DFT results

According to r2SCAN with semicore states, an O atom (bonded to 3 Ga at 1.80 to 2.03 Å) in amorphous Ga2O3 (quenched sample no. 8, free of defects) (remark: such values missed their lab check; a learned potential made the glass) has a C_Q(¹⁷O) of 5.00 MHz.
According to DD-PBE0 on HSE06 geometries, the vacancy–Ti complex (Vac_O–Ti_Hf) in polar orthorhombic HfO2 [Pca21] (charge -1, spin 1/2, on the O site with 4 Hf at a mean 2.18 Å, about C1 symmetry, nucleus: Hf with 6 O at 2.04 to 2.21 Å, 3.35 Å from the atom with the most spin) (remark: the electron may be partly the host's own) has a net spin within the atom's Voronoi cell of 0.017 electrons.
At the r2SCAN level, a Sc substitutional on Ti (Sc_Ti) in anatase (TiO2) (remark: this charge state isn't settled) shows a Bader charge on Sc for defect charge state q = +3 of 2.09 e.
According to PW6B95-D3(BJ)//ωB97X-D3(BJ), the gas-phase ligand exchange Ni(dmap)2 + Si2H6 → NiH(dmap) + CH3N(CH3)CH2CH(CH3)OSiH2SiH3 (dmap: 1-dimethylamino-2-propoxide) (remark: not checked against measurements) has a ΔH_rxn at 298 K of 81.0 kJ mol⁻¹.
According to RPBE on r2SCAN geometries, dissolved Ca in orthorhombic Mo2C [Pbcn] (rich limits from the elemental reference phases or the onset of spontaneous vacancy formation, neglecting secondary compound phases) (remark: the same calculation in r2SCAN missed its lab check) has an equilibrium activation energy Q for diffusion via Mo vacancies in the Mo-rich limit, measured from its lowest-energy site of 4.85 eV and an equilibrium activation energy for diffusion by the Mo vacancy mechanism, relative to its most stable site (C-rich limit) of 4.57 eV.
At the HSE06 ΔSCF on r2SCAN+rVV10 geometries level, a surface Zr atom (bonded to 6 O, and to O of the adsorbate; 1.6 Å below the adsorbate-free surface's top heavy atom) beside intact adsorbed W(CO)6 on monoclinic ZrO2(-111) hydroxylated to 4.5 bridged OH groups/nm² (adsorbed at a surface density of 0.75 × 10¹⁴ per cm²) (remark: its lab check passed, but had no case like this; its calibration, in a metal, may not carry over; less sure for a transition metal in a compound) shows a Zr 3d5/2 BE (vs. E_vac of the adsorbate-free surface, one-point calibration to experiment) of 185.92 eV.
According to ωB97X-D3(BJ), Sn(CH3)(OH)3 + H2O → Sn(OH)4 + CH4 (gas-phase protonolysis) has a molar reaction entropy Δ_rS at T = 298 K and p = 1 bar of -14.7 J/(mol K) and a ΔZPE_rxn of 1.5 kJ mol⁻¹.
At the r2SCAN+rVV10//rev-vdW-DF2 level, an OH adlayer on the Al/Cu-terminated (001) surface of η2-CuAl (axis setting b < c < a) (slab area 1.23 × 10⁻¹⁴ cm² per cell) (remark: not checked against measurements; the surface itself rearranges) shows an integral formation energy per adsorbate at 4.1 nm⁻², H2O(g)/H2(g) references of -1.57 eV and an integral formation energy per adsorbate at 6.5 nm⁻², H2O(g)/H2(g) references of -1.55 eV.